DFT results

PET-MAD-S 1.6 (machine-learned potential) run on Cs3Na2Cl5 in P4/mmm finished: frequency of the lowest Γ-point optical mode (negative values denote imaginary frequencies) = -75.61 1/cm
r²SCAN run on hcp copper in P6₃/mmc finished: frequency of the lowest Γ-point optical mode (negative values denote imaginary frequencies) = 114.6 1/cm
PET-MAD-S 1.6 (machine-learned potential) run on titanium orthosilicate (TiSiO₄) in Cmmm, +1.5% biaxial strain in the (001) plane finished: frequency of the lowest Γ-point optical mode (negative values denote imaginary frequencies) = 85.34 1/cm
CHGNet 0.3.0 (machine-learned potential) run on L12 Ag₃Au in Pm3̄m finished: frequency of the lowest Γ-point optical mode (negative values denote imaginary frequencies) = 67.63 1/cm
PET-MAD-S 1.6 (machine-learned potential) run on ordered In₀.₅Ga₀.₅Se in P4/mmm finished: frequency of the lowest Γ-point optical mode (negative values denote imaginary frequencies) = -38.53 1/cm
PET-OMat-S (machine-learned potential) run on Al₁₀MoNb in R3̄ finished: frequency of the lowest Γ-point optical mode (negative values denote imaginary frequencies) = 147.7 1/cm
MACE-MPA-0 (machine-learned potential) run on AlBiCe₂O₆ in P4/mmm finished: frequency of the lowest Γ-point optical mode (negative values denote imaginary frequencies) = -250.6 1/cm
GGA-PBE run on palladium silicide (Pd₂Si) in P6₃/mmc finished: frequency of the lowest Γ-point optical mode (negative values denote imaginary frequencies) = -142.1 1/cm
MACE-MPA-0 (machine-learned potential) run on NbTi₂Hf₂N₅ in Imm2 finished: frequency of the lowest Γ-point optical mode (negative values denote imaginary frequencies) = 77.32 1/cm
PET-MAD-S 1.6 (machine-learned potential) run on ordered Ge₀.₂₅Si₀.₇₅O₂ in Cmmm, -3% biaxial strain in the (010) plane finished: frequency of the lowest Γ-point optical mode (negative values denote imaginary frequencies) = 188.8 1/cm
MACE-MPA-0 (machine-learned potential) run on BaSnZr2O6 in P4/mmm finished: frequency of the lowest Γ-point optical mode (negative values denote imaginary frequencies) = -151.3 1/cm
rev-vdW-DF2 run on GeO in P4/nmm, at 0.5 GPa finished: frequency of the lowest Γ-point optical mode (negative values denote imaginary frequencies) = 112.9 1/cm
GGA-PBE run on Na₄NCl in P6̄m2 finished: frequency of the lowest Γ-point optical mode (negative values denote imaginary frequencies) = -132.4 1/cm
MACE-MPA-0 (machine-learned potential) run on Sn₂HfGeO₈ in Cmm2 finished: frequency of the lowest Γ-point optical mode (negative values denote imaginary frequencies) = 106.7 1/cm
PET-OMAD-S (machine-learned potential) run on Sc3In2N5 in C2/m finished: frequency of the lowest Γ-point optical mode (negative values denote imaginary frequencies) = 130.4 1/cm
GGA-PBEsol run on ordered In₀.₅Al₀.₅P in P3m1, +2% biaxial strain in the (11-20) plane, other dimensions held finished: frequency of the lowest Γ-point optical mode (negative values denote imaginary frequencies) = 76.94 1/cm
GGA-PBEsol run on barium hexaboride (BaB₆) in Pm3̄m finished: frequency of the lowest Γ-point optical mode (negative values denote imaginary frequencies) = 184.8 1/cm
GGA-PBEsol run on Na₆SbBi in P6̄m2 finished: frequency of the lowest Γ-point optical mode (negative values denote imaginary frequencies) = 39.31 1/cm
MACE-MPA-0 (machine-learned potential) run on PbSnCs₂Br₃Cl₃ in Pmmm finished: frequency of the lowest Γ-point optical mode (negative values denote imaginary frequencies) = -111.8 1/cm
GGA-PBEsol run on boron nitride (BN), sheet, +2% biaxial strain in its plane finished: frequency of the lowest Γ-point optical mode (negative values denote imaginary frequencies) = 807.3 1/cm
GGA-PBEsol run on zinc-blende silicon carbide, -3% biaxial strain in the (110) plane finished: frequency of the lowest Γ-point optical mode (negative values denote imaginary frequencies) = 811.2 1/cm, ε∞ (isotropic average) = 6.979, orientationally averaged refractive index in the long-wavelength limit = 2.642 [observed: unstrained SiC (3C, F-43m): electronic permittivity 6.52; unstrained SiC (β, F-43m): refractive index 2.647 (at 589 nm)]
rigid-ion Morse (force field) run on Ti₂SnO₆ in C222 finished: frequency of the lowest Γ-point optical mode (negative values denote imaginary frequencies) = 19.40 1/cm
GGA-PBE run on ordered Sn₀.₇₅Ge₀.₂₅ in P4̄m2 finished: frequency of the lowest Γ-point optical mode (negative values denote imaginary frequencies) = 42.18 1/cm
GGA-PBE run on Cd₂MgSeTe₂ in P3m1 finished: frequency of the lowest Γ-point optical mode (negative values denote imaginary frequencies) = 26.77 1/cm
GGA-PBE run on ZrTe in P-6m2 finished: frequency of the lowest Γ-point optical mode (negative values denote imaginary frequencies) = 198.7 1/cm
MACE-MPA-0 (machine-learned potential) run on Zn₂CdMg₃O₆ in Cm finished: frequency of the lowest Γ-point optical mode (negative values denote imaginary frequencies) = 62.33 1/cm
SevenNet-0 (machine-learned potential) run on MgHg₂STe₂ in Imm2 finished: frequency of the lowest Γ-point optical mode (negative values denote imaginary frequencies) = 10.30 1/cm
MEAM (force field) run on Cu₂Ni in I4/mmm finished: frequency of the lowest Γ-point optical mode (negative values denote imaginary frequencies) = 140.8 1/cm
SevenNet-l3i5 (machine-learned potential) run on Sn2CO in R-3m finished: frequency of the lowest Γ-point optical mode (negative values denote imaginary frequencies) = -285.3 1/cm
PET-OMat-S (machine-learned potential) run on InCuBaH₆ in F4̄3m finished: frequency of the lowest Γ-point optical mode (negative values denote imaginary frequencies) = 122.1 1/cm
PET-MAD-S 1.6 (machine-learned potential) run on ordered Si₀.₅Ge₂.₅P₄ in Pm finished: frequency of the lowest Γ-point optical mode (negative values denote imaginary frequencies) = -127.5 1/cm
PET-OMAD-S+D3(BJ) (machine-learned potential) run on MoSeTe in P3̄m1, -1.2% biaxial strain in the (0001) plane finished: frequency of the lowest Γ-point optical mode (negative values denote imaginary frequencies) = 32.74 1/cm